DFT results

At the transition-state theory on r²SCAN+rVV10 level, one H2O molecule in SiO2 with an amorphous structure (bottleneck of one cell, ring = 8 Si + 8 O, d(bottleneck center–nearest atom) = 2.16 Å in the unperturbed host, guest–host d_min = 2.00 Å for H···O) (remark: this method missed its lab check on average over such films; a learned potential made the glass; uncertain by an order of magnitude or more; a real film may be far more permeable) shows a log10 of that cell's dilute-gas permeability in mol/(m s Pa) at 200 °C of -17.4, a log10 of that cell's dilute-gas permeability in mol/(m s Pa) at 400 °C of -16.7 and a log10 of that cell's dilute-gas permeability in mol/(m s Pa) at 900 °C of -15.8.
According to transition-state theory on PBE0-D3(BJ) on r²SCAN+rVV10 geometries, one Ar atom in amorphous SiOCN with 11 at.% H (Si40O40N18C10H14 model) (remark: not checked against measurements; the glass is a bond-switching model; may hold only below about 10^5 Pa; uncertain by an order of magnitude or more; a real film may be far more permeable) has a median log10 gas permeability over 5 cells (mol·m⁻¹·s⁻¹·Pa⁻¹, dilute limit, 25 °C) of -31.4.
At the transition-state theory on r²SCAN+rVV10 level, one triplet O2 molecule in porous organosilicate glass (SiCOH) with a CH3:Si ratio of 2:3 (Si27C18O45H54 model) (bottleneck geometry for a single cell: centre to nearest atom of the empty glass 2.62 Å, shortest guest–glass separation O···H 2.75 Å) (remark: not checked against measurements; the glass is a bond-switching model; the search can miss sites where the gas takes an electron or reacts; may be far too high, as there is hardly a barrier; a lower path may be missing; the top is approximate, as no saddle converged; uncertain by an order of magnitude or more; a real film may be far more permeable) shows a log10 of that cell's dilute-gas permeability in mol/(m s Pa) at 25 °C of -10.5, a log10 of that cell's dilute-gas permeability in mol/(m s Pa) at 200 °C of -11.3 and a log10 of that cell's dilute-gas permeability in mol/(m s Pa) at 400 °C of -11.6.
According to transition-state theory on r²SCAN+rVV10, one Ar atom in Al2SiO5 with an amorphous structure (bottleneck of one cell, ring = 5 Al + 5 O, d(bottleneck center–nearest atom) = 1.04 Å in the unperturbed host, guest–host d_min = 2.46 Å for Ar···O) (remark: not checked against measurements; a learned potential made the glass; bonds of the glass change; uncertain by an order of magnitude or more; a real film may be far more permeable) has a log10 of that cell's dilute-gas permeability in mol/(m s Pa) at 25 °C of -83.6, a log10 of that cell's dilute-gas permeability in mol/(m s Pa) at 200 °C of -58.0, a log10 of that cell's dilute-gas permeability in mol/(m s Pa) at 400 °C of -45.0 and a log10 of that cell's dilute-gas permeability in mol/(m s Pa) at 900 °C of -31.9.
At the transition-state theory on rev-vdW-DF2 on r²SCAN+rVV10 geometries level, one Ne atom in amorphous SiBCN with 8 at.% H (Si28B24N54C8H10 model) (remark: not checked against measurements; the glass is a bond-switching model; uncertain by an order of magnitude or more; a real film may be far more permeable; in some cells the top is approximate, as no saddle converged) shows a median log10 gas permeability over 5 cells (mol·m⁻¹·s⁻¹·Pa⁻¹, dilute limit, 25 °C) of -23.1, a median log10 gas permeability over 5 cells (mol·m⁻¹·s⁻¹·Pa⁻¹, dilute limit, 200 °C) of -19.7 and a median log10 gas permeability over 5 cells (mol·m⁻¹·s⁻¹·Pa⁻¹, dilute limit, 400 °C) of -17.9.
According to transition-state theory on r²SCAN on r²SCAN+rVV10 geometries, one HF molecule in Si32P4O74 supercell representing PSG with Si/P = 8 (remark: not checked against measurements; the glass is a bond-switching model; may hold only below about 10^-1 Pa; uncertain by an order of magnitude or more; a real film may be far more permeable; in some cells a lower path may be missing) has a median log10 gas permeability over 5 cells (mol·m⁻¹·s⁻¹·Pa⁻¹, dilute limit, 25 °C) of -16.6.
At the transition-state theory on r²SCAN+rVV10 level, one triplet O2 molecule in amorphous silicon nitride with 20 at.% incorporated H (SiN:H, simulated as Si44N62H26) (bottleneck of one cell, ring atoms: 9 Si and 9 N, center to nearest atom of unperturbed glass: 1.79 Å, shortest contact: 1.99 Å for O–H) (remark: not checked against measurements; the glass is a bond-switching model; the search can miss sites where the gas takes an electron or reacts; for the intact gas, which may also react with the glass; uncertain by an order of magnitude or more; a real film may be far more permeable) shows a log10 of that cell's dilute-gas permeability in mol/(m s Pa) at 25 °C of -28.5, a log10 of that cell's dilute-gas permeability in mol/(m s Pa) at 200 °C of -23.6 and a log10 of that cell's dilute-gas permeability in mol/(m s Pa) at 400 °C of -21.1.
At the transition-state theory on r²SCAN+rVV10 level, one triplet O2 molecule in Si4O5N2 with an amorphous structure (at the diffusion bottleneck of one model cell, within a ring of 6 silicon, 1 nitrogen and 5 oxygen atoms, centred 2.01 Å from the nearest atom of the undistorted glass, with a closest contact of 2.48 Å between O and O) (remark: not checked against measurements; a learned potential made the glass; the search can miss sites where the gas takes an electron or reacts; uncertain by an order of magnitude or more; a real film may be far more permeable) shows a log10 of that cell's dilute-gas permeability in mol/(m s Pa) at 25 °C of -36.6, a log10 of that cell's dilute-gas permeability in mol/(m s Pa) at 200 °C of -28.7, a log10 of that cell's dilute-gas permeability in mol/(m s Pa) at 400 °C of -24.7 and a log10 of that cell's dilute-gas permeability in mol/(m s Pa) at 900 °C of -20.4.
According to transition-state theory on r²SCAN+rVV10, one NH3 molecule in F-doped silicon oxide (SiOF) with 7 at.% F (amorphous Si36F8O68 model) (remark: not checked against measurements; the glass is a bond-switching model; may hold only below about 10^5 Pa; uncertain by an order of magnitude or more; a real film may be far more permeable; in some cells a lower path may be missing) has a median log10 gas permeability over 5 cells (mol·m⁻¹·s⁻¹·Pa⁻¹, dilute limit, 25 °C) of -20.6.
According to transition-state theory on r²SCAN+rVV10, one Kr atom in carbon-bridged OSG (SiCOH) with bridging CH2:O = 1:3 (model Si32C16O48H32) (migration bottleneck in a single cell, within a ring of 8 Si, 3 C and 5 O, nearest atom of the unperturbed glass 1.83 Å from the center, Kr–H the shortest contact at 2.37 Å) (remark: not checked against measurements; the glass is a bond-switching model; uncertain by an order of magnitude or more; a real film may be far more permeable) has a log10 of that cell's dilute-gas permeability in mol/(m s Pa) at 200 °C of -24.0 and a log10 of that cell's dilute-gas permeability in mol/(m s Pa) at 400 °C of -21.1.
According to transition-state theory on r²SCAN on r²SCAN+rVV10 geometries, one NH3 molecule in Si40C44H60 model of a-SiC:H at 42 at% H (remark: not checked against measurements; the glass is a bond-switching model; uncertain by an order of magnitude or more; a real film may be far more permeable; in some cells a lower path may be missing) has a median log10 gas permeability over 5 cells (mol·m⁻¹·s⁻¹·Pa⁻¹, dilute limit, 25 °C) of -43.3, a median log10 gas permeability over 5 cells (mol·m⁻¹·s⁻¹·Pa⁻¹, dilute limit, 200 °C) of -33.2 and a median log10 gas permeability over 5 cells (mol·m⁻¹·s⁻¹·Pa⁻¹, dilute limit, 400 °C) of -28.1.
At the transition-state theory on rev-vdW-DF2 on r²SCAN+rVV10 geometries level, one H2 molecule in methyl-terminated OSG (SiCOH) with Me/Si ≈ 0.33 (Si30C10O55H30 cell) (remark: not checked against measurements; the glass is a bond-switching model; uncertain by an order of magnitude or more; a real film may be far more permeable; in some cells the gas only turns or shifts at the saddle, or the top is approximate, as no saddle converged) shows a median log10 gas permeability over 5 cells (mol·m⁻¹·s⁻¹·Pa⁻¹, dilute limit, 25 °C) of -16.4, a median log10 gas permeability over 5 cells (mol·m⁻¹·s⁻¹·Pa⁻¹, dilute limit, 200 °C) of -15.0 and a median log10 gas permeability over 5 cells (mol·m⁻¹·s⁻¹·Pa⁻¹, dilute limit, 400 °C) of -14.3.